Computed values

| formula | symmetry | case | functional | remark | result |
|---|---|---|---|---|---|
| Nb6Mo5Pt | Immm | - | PET-OMat-S (machine-learned potential) | - | formation energy per atom -0.18 eV per atom |
| CuSr2O2ClI | I4mm | neutral Cu-on-Sr antisite defect (site 2 of 2), simulation box of 35 atoms | PBEsol | - | density of electronic states g(E) within roughly 0.4 eV on either side of the Fermi level 0.197 states/eV per atom |
| AsSeCl | P6_3mc | - | HISS | - | calculated band-gap energy 1.96 eV |
| Pd12W(001) slab | Im-3 | film thickness 11.0 Å | rev-vdW-DF2 | doubtful: it includes the strain energy of another functional's geometry | E_surf 1.99 J m⁻² |
| IrHf4As(101) slab | P4/mcc | film thickness 6.3 Å | LDA | - | density of electronic states g(E) within roughly 0.2 eV on either side of the Fermi level 0.973 states/eV per atom |
| BiY2SbO8 | Cmmm | - | LDA | - | calculated minimum direct band gap 0.272 eV |
| Ga5PdPtCa | Imm2 | - | SevenNet-l3i5 (machine-learned potential) | - | lowest zone-center optical phonon frequency (negative if imaginary) 12.93 cm⁻¹ |
| TaMo3Se8 | Pm | - | r²SCAN | doubtful: the average over energy may be far from the value at the Fermi level itself, and can even change the other way | density of electronic states g(E) within roughly 0.4 eV on either side of the Fermi level 0.306 states/eV per atom |
| AlCuSeTe(010) slab | Cc | film thickness 4.1 Å | r²SCAN | - | VBM depth below vacuum 5.96 eV |
| HgSe (mercuric selenide) | P4_2/mnm | Li incorporated on the Hg sublattice, 1/16 substitution | r²SCAN | - | cell length a 7.483 Å; unit-cell parameter c 4.368 Å; mean dopant-site bond length (CN = 4) 2.550 Å; ΔV/V (per-atom volumes) -1.882 % |
| Zn5Pt6Zr(010) slab | Cmmm | film thickness 6.0 Å | vdW-DF2 | doubtful: it includes the strain energy of another functional's geometry | E_surf 0.78 J m⁻² |
| KAuC2 | P4/mmm | (110) surface, 12.0 Å film | HSE12 | - | calculated band-gap energy 3.19 eV |
| Mo8Co3Ir5 | Fmm2 | - | PBEsol | - | formation energy per atom -0.21 eV per atom |
| In4AlAs3Sb2 | Cm | (010) surface, 8.7 Å film | vdW-DF2 | - | VBM depth below vacuum 5.10 eV |
| BiAg3Rb2CsSb | R3m | - | PBEsol | - | directionally averaged hole effective mass (harmonic mean) 0.559 m_0; Hill-averaged shear modulus G_H 9.63 GPa; aggregate Young's modulus Y (VRH) 24.71 GPa; max. Γ phonon freq. (computed cell) 191.8 cm⁻¹; ΔE_mix vs. R-3m CsRb2Ag3Bi2 and R-3m CsRb2Ag3Sb2 0.732 meV/atom; ν_H 0.282 |
| In2Mg2Ca3 | Immm | - | mBEEF | - | calculated band-gap energy 0.00 eV |
| RhCa3Sr | R-3m | Cd incorporated on the Ca sublattice, 1/21 substitution | HSE06 | - | density of electronic states g(E) within roughly 0.4 eV on either side of the Fermi level 0.624 states/eV per atom |
| VNCl4 | P-1 | neutral N interstitial, 36-atom cell, from the pure elements | vdW-DF2 | doubtful: it includes the strain energy of another functional's geometry | E_f 0.77 eV |
| Pt2Ru5(010) slab | Immm | film thickness 7.6 Å | HSE06 | - | WF 5.08 eV |
| Sc3BC3 | - | thin (110)-oriented layer, thickness t ≈ 12 Å (ordered-cell indices) | PBEsol | - | WF 3.85 eV |
| YHOS(010) slab | P2_1/m | film thickness 5.8 Å | r²SCAN | - | E_surf 0.84 J m⁻² |
| AuSnSbTe3 | P21/m | (010) surface, 6.4 Å film | vdW-DF2 | - | electron affinity (EA) 4.32 eV |
| HfPo | Fm-3m | - | r²SCAN | - | density of electronic states g(E) within roughly 0.2 eV on either side of the Fermi level 1.039 states/eV per atom; mean magnitude of the group velocity on the Fermi surface 5.387 10⁵ m/s |
| AlGa5N6 | Pmm2 | - | HSEsol | - | calculated maximum gap around the Fermi energy 3.286 eV; calculated energy separation between the highest filled and lowest empty states 3.286 eV |
| Zn6Cu2Mn(010) slab | C2/m | film thickness 7.6 Å | HSE12 | not the ground state | highest spin magnetic moment among all atomic sites 4.382 μ_B |
| NaLiCaMgBr6 | R3 | - | r²SCAN | - | formation energy per atom -2.00 eV per atom |
| Nb3S4 | P6_3/m | Ti incorporated on the Nb sublattice, 1/12 substitution | rev-vdW-DF2 | - | density of electronic states g(E) within roughly 0.4 eV on either side of the Fermi level 0.414 states/eV per atom |
| B2 RuV(110) slab | Pm-3m | film thickness 10.5 Å | HSE06 | - | WF 4.62 eV |
| Cu6Pt5Ni3Co2 | P1 | - | EAM (force field) | - | polycrystalline shear wave velocity 1.909 km/s; Θ_D (elastic) 278.6 K |
| SiC2N4 | Pn-3m | - | DSH | - | calculated maximum gap around the Fermi energy 7.666 eV; calculated energy separation between the highest filled and lowest empty states 7.666 eV |
| SnFeMn2 | F-43m | neutral Fe vacancy, simulation box of 32 atoms | r²SCAN | - | density of electronic states g(E) within roughly 0.4 eV on either side of the Fermi level 0.749 states/eV per atom; spin polarisation in the vicinity of the Fermi level -48.89 %; total spin moment per cell 73.96 μ_B; highest spin magnetic moment among all atomic sites 3.706 μ_B |
| Al5Ga2Ca2 | P4/mmm | neutral Al vacancy (12-fold site), simulation box of 36 atoms | PBEsol | - | density of electronic states g(E) within roughly 0.4 eV on either side of the Fermi level 0.349 states/eV per atom |